Computed values

- Hf₂S₃Te [P3m1], neutral O interstitial defect, periodic cell with 24 atoms: PBE+D3(BJ) (remark: doubtful: the average over energy may be far from the value at the Fermi level itself, and can even change the other way) density of states N(E) averaged over approximately E_F ± 0.4 eV 0.171 states/eV per atom
- Au₄KSn₂ [I4/mcm], Na-for-K substitution, 1/4 substitution: DFT-r2SCAN density of states N(E) averaged over approximately E_F ± 0.4 eV 0.336 states/eV per atom
- O₈Ti₃W [Cmmm], vanadium-for-Ti substitution (site 1 of 2), 1/6 substitution: DFT-r2SCAN density of states N(E) averaged over approximately E_F ± 0.4 eV 0.344 states/eV per atom, spin polarization near the Fermi level 57.53 %, total spin magnetic moment of the cell 4.773 Bohr magnetons, max. atomic spin moment m_s 1.592 Bohr magnetons
- beta′-AgZn [Pm3̄m]: DFT (LDA) density of states N(E) averaged over approximately E_F ± 0.4 eV 0.237 states/eV per atom
- Si4Ge3C [P-43m]: DFT-PBE density of states N(E) averaged over approximately E_F ± 0.4 eV 0.096 states/eV per atom, highest phonon frequency at q = 0 for the cell used in the calculation 547.0 cm-1, energy relative to the composition-weighted average of SiGe and SiC in their F4̄3m forms 268.2 meV atom⁻¹
- AlCo₂Ti [P4/mmm], Fe-for-Al substitution, 25% Fe-doped: LAK (remark: doubtful) density of states N(E) averaged over approximately E_F ± 0.4 eV 0.315 states/eV per atom, spin polarization near the Fermi level 82.66 %, total spin magnetic moment of the cell 8.955 Bohr magnetons, max. atomic spin moment m_s 3.202 Bohr magnetons
- Pt4CuAl10 [I4/mmm], neutral Al vacancy (site 1 of 3), 30-atom cell: DFT-PBE density of states N(E) averaged over approximately E_F ± 0.4 eV 0.395 states/eV per atom
- IrO₄Ti [P4̄2₁m], neutral missing Ir atom, periodic cell with 24 atoms: LAK density of states N(E) averaged over approximately E_F ± 0.4 eV 0.447 states/eV per atom
- C₄GeSi₉ [Cm], Ga-for-Si substitution (site 4 of 9), 1/18 substitution: DFT-PBEsol (remark: doubtful: it relaxed to a cell whose proportions differ from the given one's by over 8%) density of states N(E) averaged over approximately E_F ± 0.4 eV 0.129 states/eV per atom
- MgAl2 [I4/mmm]: DFT-PBE density of states N(E) averaged over approximately E_F ± 0.4 eV 0.427 states/eV per atom
- AlB2-type B₂Y [P6/mmm], C-for-B substitution, 1/16 substitution: DFT-r2SCAN density of states N(E) averaged over approximately E_F ± 0.4 eV 0.276 states/eV per atom
- CN₂Nb₃ [P6̄m2], neutral missing C atom, periodic cell with 24 atoms: DFT-PBE density of states N(E) averaged over approximately E_F ± 0.4 eV 0.345 states/eV per atom